Calculated properties

1. otherwise clean A-face GaAs(111) in the 2×2 reconstruction, reaction C2H5* + H* → C2H6(g) (recombinative desorption) at two bonded surface atoms (Ga-C2H5 and As-H), 1.66 nm² surface cell: r2SCAN+rVV10 Bader charge of the reacting Ga atom at the transition state 0.82 e, Bader charge of the reacting As atom at the transition state -0.49 e, Bader charge of the reacting H atom at the transition state -0.03 e, Bader charge of the reacting C atom at the transition state -0.32 e
2. α-cristobalite SiO$_{2}$(101) surface with 4.9 single silanol groups/nm², reaction O-H* + O-AlMe(OiPr)* → (O)2Al(OiPr)* + CH4 (later ligand exchange; following O-H* + AlMe2(OiPr) → O-AlMe(OiPr)* + CH4; the grafted Al is bonded to one O and one OH of the surface), 1.63 nm² supercell: HSE06-D3(BJ)//r2SCAN+rVV10 with a CCSD(T) cluster correction (remark: r2SCAN+rVV10 missed its lab check on barriers) activation barrier 0.97 eV, reverse barrier (from the adsorbed products) 1.71 eV
3. reaction Ir(MeCp)(cod)* → Ir(cod)* + (MeCp)* on Ir(111) precovered with 1.2 (MeCp) per nm², 1.61 nm² cell, cod: 1,5-cyclooctadiene: r2SCAN+rVV10//rev-vdW-DF2 (remark: the same calculation in rev-vdW-DF2 missed its lab check on clean surfaces' barriers; the path may rise further; only an estimate, as no saddle converged) activation barrier from the adsorbed reactant 1.31 eV
4. fluorite CaF$_{2}$, chromium interstitial defect, at the global minimum of its migration energy profile: DFT-r2SCAN (remark: the supercell may bias an open shell's anisotropy; not checked against measurements) lowest principal value of the elastic dipole (positive if it expands the crystal) (charge +3, Fermi level at the valence band top) 13.7 eV, middle principal value of the elastic dipole (positive if it expands the crystal) (charge +3, Fermi level at the valence band top) 20.1 eV, highest principal value of the elastic dipole (positive if it expands the crystal) (charge +3, Fermi level at the valence band top) 21.9 eV
5. monoclinic ZrO$_{2}$ (space group P2$_{1}$/c), yttrium substituting for zirconium, charge 0, spin 1/2, about C1 symmetry, nucleus: Zr with 7 O at 2.05 to 2.25 Å, 2.17 Å from the atom with the most spin: r2SCAN on HSE06 geometries (remark: a lower, rearranged state exists; the isotropic part is numerically unsure by about 3 MHz; the isotropic part lacks core polarization; in a test radical the isotropic part was over 25% off the all-electron value) isotropic ⁹¹Zr hyperfine coupling a 8.12 MHz
6. breaking of the Si-O bond in a cluster model of SiO$_{2}$, SiF$_{3}$-OSi(OH)$_{3}$, on reaction with H$_{3}$PO$_{4}$ in the aqueous phase, 1 additional explicit water molecule(s), etchant 1 mol/L, associative pathway: ωB97M-V/SMD//B3LYP-D4 (remark: this method missed its lab check) electronic energy of the fourth transition state relative to the separated reactants (Si-O breaks) -20.8 kJ/mol, electronic energy of the product complex relative to the separated reactants -45.0 kJ/mol
7. TS2 for Si–O bond cleavage in Si(GeH$_{3}$)$_{3}$-OH (SiGe cluster model) by aqueous HF$_{2}$⁻, 3 further explicit waters, etchant at 1 mol/L, associative path; at this point: Si-O breaks and H transfer: ωB97M-V/SMD//B3LYP-D4 Si-O Wiberg bond order (bond to the leaving group) 0.37, intrinsic atomic orbital charge on the central Si 0.66 e, intrinsic atomic orbital charge on the leaving O -0.77 e
8. amorphous indium zinc oxide with an atomic In:Zn ratio of 2:1, O atom (bonded to 2 In and 2 Zn; 3.52 Å from the defect) at an O vacancy (charge 0; the missing O was bonded to 2 In and 1 Zn; nearest metals In at 1.5 Å, In at 1.9 Å, Zn at 2.1 Å, Zn at 3.6 Å and In at 3.6 Å): DFT-r2SCAN (remark: such values missed their lab check; a learned potential made the glass; includes a lasting rearrangement of the glass) quadrupole coupling C_Q of ¹⁷O 3.48 MHz, field-gradient asymmetry η 0.75
9. In-Ga-Zn oxide (amorphous, 3:1:2 metal atomic ratio), O atom (of a hydroxyl; neighbours Ga at 1.83 Å (which has 4 O), In at 2.19 Å (6 O); H at 0.973 Å; 0.97 Å from the defect) at interstitial H (charge -1; as a hydroxyl; nearest metals Ga at 2.3 Å, In at 2.6 Å, In at 2.8 Å, In at 2.8 Å and Ga at 3.0 Å): HSE06 on r2SCAN geometries (remark: such values missed their lab check; a learned potential made the glass; it may ionize in a larger cell; metals trap two of the electrons, and in HSE06 such forms are almost never as stable as charge +1; the sign means little, as η is near 1) quadrupole coupling C_Q of ¹⁷O -5.88 MHz, field-gradient asymmetry η 0.96
10. RuAl(110)/FE-Hf$_{0.5}$Zr$_{0.5}$O$_{2}$(001) (Pca2_1)/RuAl(110) junction at zero bias (short circuit), 8 cation planes thick, ordered alloy, CsCl-type RuAl strained to fit the film, abrupt single-domain model, polarization counted from cubic fluorite, with 1/2 O removed and 1/2 F added for each outermost cation at its top interface, polarized away from the top interface: r2SCAN+rVV10 (remark: not checked against measurements; includes any change in the interface's reconstruction) energy change from the stoichiometric interface (relative to O2 and F2 at 0 K, uncorrected) 0.17 eV per O replaced
11. pristine In$_{0.5}$Ga$_{0.5}$As(110), Cl atom (bonded to Hf; one of 2 alike) of intact adsorbed HfCl4, coverage 0.69 × 10¹⁴ cm⁻²: r2SCAN+rVV10 (remark: the alloy is an ordered stand-in) bond length Cl-Hf 2.37 Å, height above the adsorbate-free surface's top heavy atom 2.5 Å
12. TiC (space group Fm$\bar{3}$m), Cd impurity, Δμ$_{i}$ ≤ 0 and vacancy E$_{f}$ ≥ 0 as the only bounds on the rich limits, no limits from other compounds: DFT-r2SCAN (remark: not checked against measurements) equilibrium activation energy of diffusion as an interstitial, from its most stable site (Ti-rich) 7.90 eV, equilibrium activation energy of diffusion as an interstitial, from its most stable site (C-rich) 7.10 eV
13. gaseous CuH2, name: copper dihydride: binary-encounter-Bethe (BEB) theory on G0W0 levels//ωB97X-D3(BJ) (remark: not checked against measurements) peak total electron-impact ionization cross section 4.37 Å², electron energy at the peak of the ionization cross section 115 eV
14. a free-standing (110) film of 8 cation layers cut from monoclinic (P21/c) Hf0.5Zr0.5O2, Hf and Zr in alternate planes, with 1 HF taken up on each face per 38 Å² cell: PBEsol on r2SCAN+rVV10 geometries (remark: not checked against measurements; sensitive to the arrangement of H) magnitude of the difference between its faces' vacuum levels 0.07 eV
15. tetragonal (P42/nmc) ZrO2 with La on 6.25% of the cation sites and compensating vacancies on 1.56% of the O sites, clamped to the polar phase's (111) plane at -2% biaxial strain, in its own lowest orientation, one quasi-random Zr30La2O63 cell: DFT-PBEsol (remark: the same calculation in r2SCAN+rVV10 missed its lab check) energy relative to the polar Pca21 film -24.2 meV per formula unit
16. Si-I, tellurium–tin defect pair (Te$_{Si}$–Sn$_{Si}$), charge +1, spin 1/2, about C3v symmetry, nucleus: Si with 4 Si at 2.35 to 2.36 Å, 4.47 Å from the atom with the most spin, mean of 3 alike: r2SCAN on HSE06 geometries (remark: probably depends on the cell's size; the isotropic part lacks core polarization) isotropic ²⁹Si hyperfine coupling a -17.2 MHz, axial ²⁹Si hyperfine coupling b (A∥ = a + 2b) 0.12 MHz
17. Mo (space group Im-3m), F-H pair (F off-centre on a vacant Mo site and interstitial H), 108-site supercell: DFT-r2SCAN (remark: not checked against measurements; may include binding to the vacancy beside F; the interaction reaches far, so further shells and periodic images may matter; only an order of magnitude, with no vibrational entropy) log10 of the equilibrium pairing constant (the pairs' concentration over the product of the lone atoms', all per host atom, in dilute solution at 100 °C) 13.2, log10 of the equilibrium pairing constant (the pairs' concentration over the product of the lone atoms', all per host atom, in dilute solution at 400 °C) 7.3
18. hydroxylated α-Al2O3(0001), with 15.3 bridging OH per nm², reaction O-H* + GeH4 → O-GeH3* + H2 (first ligand exchange), 1.37 nm² cell: transition-state theory on rev-vdW-DF2//r2SCAN+rVV10 (remark: r2SCAN+rVV10 missed its lab check on barriers) log10 of the rate constant of crossing the barrier in s⁻¹ (from the adsorbed state, 300 °C) -6.1, log10 of the rate constant of crossing the barrier in s⁻¹ (from the adsorbed state, 400 °C) -3.6
19. the reaction Al(N(CH3)2)2I* → Al(N(CH3)2)I* + N(CH3)2* on Al/Cu-terminated θ-CuAl2(101): harmonic transition-state theory on optB88-vdW//rev-vdW-DF2 (remark: the same calculation in rev-vdW-DF2 missed its lab check on barriers) log10 of the forward rate constant in s⁻¹ (200 °C) 7.3, log10 of the forward rate constant in s⁻¹ (300 °C) 8.5, log10 of the forward rate constant in s⁻¹ (400 °C) 9.3, log10 of the backward rate constant in s⁻¹ (300 °C, per site at unit coverages) 9.1, log10 of the reaction probability per collision from the gas (300 °C) 0.0
20. hydroxylated cubic bixbyite In$_{2}$O$_{3}$(111) with 3.4 bridging OH groups per nm², reaction O-H* + GaCl3 → O-GaCl2* + HCl (first ligand exchange), 1.78 nm² surface cell: RPBE//r2SCAN+rVV10 (remark: not checked against measurements) adsorption energy before reaction (negative if bound) -1.22 eV
21. gaseous SF5Br, name: bromopentafluorosulfur: G0W0@ωB97X-D3(BJ)//ωB97X-D3(BJ) binding energy of occupied level 7 (counted from the highest, with levels of like energy grouped) 17.9 eV, binding energy of occupied level 8 (counted from the highest, with levels of like energy grouped) 18.7 eV, binding energy of occupied level 9 (counted from the highest, with levels of like energy grouped) 19.2 eV
22. aqueous conversion of [Y(H2PO4)2(H2O)6]⁺ (square antiprismatic, singlet, ligand bound by 2 phosphoryl O, protonated at phosphoryl O ×4) to [Y(H2PO4)2(H2O)5]⁺ (dodecahedral, singlet, ligand bound by 2 phosphoryl O and 1 phosphoryl OH, protonated at coordinated phosphoryl O and phosphoryl O ×3), balanced by liquid water; ligand, in any protonation state: phosphate: PBE0-D3(BJ)/SMD//B3LYP-D4 with no outer waters (remark: not checked against measurements) standard Gibbs energy change at 25 °C 13.4 kJ/mol
23. In-Ga-Zn oxide (amorphous, 1:1:2 metal atomic ratio), In atom (bonded to 6 O at 2.11 to 2.32 Å), pristine structure from quench run 7: LAK on r2SCAN geometries (remark: such values missed their lab check, which had only other elements; a learned potential made the glass) quadrupole coupling C_Q of ¹¹⁵In 195 MHz
24. NbN (space group P$\bar{6}$m2), Mn impurity, Δμ$_{i}$ ≤ 0 and vacancy E$_{f}$ ≥ 0 as the only bounds on the rich limits, no limits from other compounds: RPBE on r2SCAN geometries (remark: the same calculation in r2SCAN missed its lab check) equilibrium activation energy of diffusion by Nb vacancies, from its most stable site (Nb-rich) 5.38 eV, equilibrium activation energy of diffusion by Nb vacancies, from its most stable site (N-rich) 3.47 eV